Computed values

[HSE06 on r2SCAN geometries] gallium zinc oxide (amorphous, 1 Ga per 2 Zn), O atom (bonded to 2 Ga and 1 Zn at 1.83 to 1.93 Å) (the lower in coupling of 2 such), sample 3, generated by quenching, no defect introduced (remark: such values missed their lab check; a learned potential made the glass): C_Q(¹⁷O) = 4.90 MHz
[r2SCAN meta-GGA] a-In–Ga–Zn–O with cation ratio In:Ga:Zn = 2:1:3, O atom (bonded to 1 Ga and 3 Zn at 1.94 to 2.24 Å), sample 5, generated by quenching, no defect introduced (remark: such values missed their lab check; a learned potential made the glass): C_Q(¹⁷O) = 2.73 MHz, asymmetry ηQ of the quadrupole coupling tensor = 0.07
[LAK on r2SCAN geometries] amorphous In-Zn oxide (In:Zn = 5:1), O atom (bonded to 4 In; 2.89 Å from the defect) at an O vacancy holding one H (charge +1; as H on metal; the missing O was bonded to 3 In; nearest metals In at 1.9 Å, In at 2.0 Å, In at 2.1 Å, In at 3.6 Å and In at 3.7 Å) (remark: such values missed their lab check; a learned potential made the glass): C_Q(¹⁷O) = 4.59 MHz
[LAK on r2SCAN geometries] indium zinc oxide (amorphous, 1 In per 2 Zn), O atom (bonded to 2 In and 2 Zn; 3.70 Å from the defect) at interstitial H (charge -1; as H on metal; nearest metals Zn at 1.6 Å, In at 1.9 Å, Zn at 2.1 Å, Zn at 2.6 Å and Zn at 3.2 Å) (remark: such values missed their lab check; a learned potential made the glass; usually not the lowest form at this charge): C_Q(¹⁷O) = 2.48 MHz
[r2SCAN meta-GGA] a-In–Ga–Zn–O with cation ratio In:Ga:Zn = 1:3:2, O atom (bonded to 1 In and 2 Zn; 2.73 Å from the defect) at an O vacancy holding one H (charge -1; as H on metal; the missing O was bonded to 2 In, 1 Ga and 1 Zn; nearest metals Ga at 2.1 Å, In at 2.2 Å, Zn at 2.2 Å, In at 2.4 Å and Zn at 3.2 Å) (remark: such values missed their lab check; a learned potential made the glass; it may ionize in a larger cell; metals trap two of the electrons, and in HSE06 such forms are almost never as stable as charge +1): C_Q(¹⁷O) = 5.98 MHz, asymmetry ηQ of the quadrupole coupling tensor = 0.42
[LAK on r2SCAN geometries] amorphous In-Ga oxide (In:Ga = 1:5), O atom (bonded to 3 Ga; 3.87 Å from the defect) at interstitial H (charge -1; as H on metal; nearest metals Ga at 1.5 Å, Ga at 2.7 Å, Ga at 2.8 Å, Ga at 2.9 Å and Ga at 3.1 Å) (remark: such values missed their lab check; a learned potential made the glass; usually not the lowest form at this charge): C_Q(¹⁷O) = 5.09 MHz
[HSE06 on r2SCAN geometries] amorphous In-Ga oxide (In:Ga = 3:1), O atom (bonded to 4 In; 3.04 Å from the defect) at an O vacancy (charge 0; the missing O was bonded to 4 In; nearest metals In at 1.5 Å, In at 2.2 Å, In at 2.2 Å, In at 2.5 Å and In at 3.7 Å) (remark: such values missed their lab check; a learned potential made the glass): C_Q(¹⁷O) = -2.00 MHz
[HSE06 on r2SCAN geometries] amorphous In-Ga-Zn oxide (In:Ga:Zn = 1:3:6), O atom (bonded to 1 Ga and 3 Zn at 1.81 to 2.36 Å), defect-free, quenched sample 5 (remark: such values missed their lab check; a learned potential made the glass): C_Q(¹⁷O) = 4.29 MHz
[r2SCAN meta-GGA] amorphous In-Ga-Zn oxide (In:Ga:Zn = 1:2:1), O atom (bonded to 1 In, 2 Ga and 1 Zn at 1.84 to 2.33 Å), defect-free, quenched sample 8 (remark: such values missed their lab check; a learned potential made the glass): C_Q(¹⁷O) = -3.51 MHz, asymmetry ηQ of the quadrupole coupling tensor = 0.85
[LAK on r2SCAN geometries] indium gallium oxide (amorphous, 1 In per 1 Ga), O atom (bonded to 3 Ga; 3.72 Å from the defect) at an O vacancy with one H 3.7 Å away (charge -1; as H on metal; the missing O was bonded to 1 In and 2 Ga; the metals nearest to the vacant site are In at 1.5 Å, In at 2.0 Å, In at 2.4 Å, In at 3.3 Å and Ga at 3.3 Å) (remark: such values missed their lab check; a learned potential made the glass; it may ionize in a larger cell; metals trap two of the electrons, and in HSE06 such forms are almost never as stable as charge +1): C_Q(¹⁷O) = 5.37 MHz
[r2SCAN meta-GGA] amorphous In-Zn oxide (In:Zn = 1:1), O atom (bonded to 3 In and 1 Zn; 2.84 Å from the defect) at interstitial H (charge -1; as H on metal; nearest metals Zn at 1.6 Å, Zn at 1.6 Å, In at 2.9 Å, In at 2.9 Å and In at 3.2 Å) (remark: such values missed their lab check; a learned potential made the glass; usually not the lowest form at this charge; includes a lasting rearrangement of the glass): C_Q(¹⁷O) = -3.36 MHz, asymmetry ηQ of the quadrupole coupling tensor = 0.88
[LAK on r2SCAN geometries] a-In–Ga–Zn–O with cation ratio In:Ga:Zn = 1:4:1, O atom (bonded to 2 Ga; to 3 Ga without the defect; 2.62 Å from the defect) at an O vacancy holding two H (charge +2; as one H on metal and a hydroxyl; the missing O was bonded to 2 Ga and 1 Zn; nearest metals Ga at 1.8 Å, Ga at 1.9 Å, Zn at 2.6 Å, Ga at 2.9 Å and Ga at 3.7 Å) (remark: such values missed their lab check; a learned potential made the glass): C_Q(¹⁷O) = 5.11 MHz
[HSE06 on r2SCAN geometries] gallium zinc oxide (amorphous, 5 Ga per 1 Zn), O atom (bonded to 2 Ga and 1 Zn at 1.83 to 1.93 Å), sample 4, generated by quenching, no defect introduced (remark: such values missed their lab check; a learned potential made the glass): C_Q(¹⁷O) = 4.97 MHz
[HSE06 on r2SCAN geometries] a-In–Ga–Zn–O with cation ratio In:Ga:Zn = 4:1:1, O atom (bonded to 2 In, 1 Ga and 1 Zn; 3.59 Å from the defect) at interstitial H (charge -1; as H on metal; nearest metals In at 1.9 Å, In at 2.0 Å, In at 2.7 Å, In at 2.9 Å and In at 3.5 Å) (remark: such values missed their lab check; a learned potential made the glass; usually not the lowest form at this charge): C_Q(¹⁷O) = -2.40 MHz
[HSE06 on r2SCAN geometries] amorphous In-Ga-Zn oxide (In:Ga:Zn = 2:3:1), O atom (bonded to 1 Ga and 3 Zn; 3.35 Å from the defect) at an O vacancy (charge 0; the missing O was bonded to 2 Ga and 1 Zn; nearest metals Ga at 1.6 Å, Ga at 1.7 Å, Zn at 2.7 Å, Ga at 3.4 Å and Zn at 3.5 Å) (remark: such values missed their lab check; a learned potential made the glass; the sign means little, as η is near 1): C_Q(¹⁷O) = -2.67 MHz
[r2SCAN meta-GGA] gallium zinc oxide (amorphous, 1 Ga per 5 Zn), O atom (bonded to 4 Zn at 1.91 to 2.08 Å), sample 5, generated by quenching, no defect introduced (remark: such values missed their lab check; a learned potential made the glass): C_Q(¹⁷O) = -2.22 MHz, asymmetry ηQ of the quadrupole coupling tensor = 0.81